Calculated properties

Within DFT-PBEsol, rutile TiO2 ((101) film at 0% biaxial strain, space group I212121, the ideal rutile cell's axes) (remark: the same calculation in PBEsol on the r2SCAN+rVV10 structure missed its lab check; its symmetry isn't settled) is found to have an ion-clamped dielectric constant in the a direction of 7.29, an ε_∞ (E ∥ b) of 7.29 and an ε_∞ along c of 8.80.

Within DFT-PBEsol, TiO₂:Al (rutile, 2 Al_Ti + 1 V_O in 16 f.u.) (lowest arrangement found, (101) film clamped to the lattice of IrO2, space group P1, the ideal rutile cell's axes) (remark: the same calculation in PBEsol on the r2SCAN+rVV10 structure missed its lab check; the rutile cell can't hold a distortion that may lower it; functionals give different space groups; for one orientation of the dopants) is found to have an ion-clamped dielectric constant in the a direction of 6.33, an ε_∞ (E ∥ b) of 6.13 and an ε_∞ along c of 7.63.